Calculated properties

Ti2ZrO(021) (space group Cmmm, #65) by r²SCAN+rVV10 -> WF 3.8 eV
CeCo2Ge2 (space group I4/mmm), (103) surface by r2SCAN meta-GGA -> WF 4.1 eV
Hf2CS MAX phase (space group P63/mmc), (10-10) surface by r²SCAN+rVV10 -> WF 3.4 eV
RuWTa3(150) (space group Cmcm, #63) by r2SCAN meta-GGA -> WF 4.0 eV
δ-Sb2Te(01-11) by vdW-DF3-opt2 -> WF 4.5 eV
ReCr4(310) (space group I4/m, #87) by r2SCAN meta-GGA -> WF 4.9 eV
Al2Ga2Mn3(31-1) (space group C2/m, #12) by r2SCAN meta-GGA -> WF 4.4 eV
Ti3Sc2Si4(11-3) (space group P21/c, #14) by r²SCAN+rVV10 -> WF 3.9 eV
RbCeCuTe4 (space group P4/nmm), (113) surface by r²SCAN+rVV10 -> WF 4.2 eV
MgTi2N3 (space group Pnma), (203) surface by r2SCAN meta-GGA -> WF 3.0 eV
W5Ta6Ti(123) (space group Immm, #71) by r²SCAN+rVV10 -> WF 4.9 eV
TiHf2N(105) (space group Immm, #71) by r²SCAN+rVV10 -> WF 3.4 eV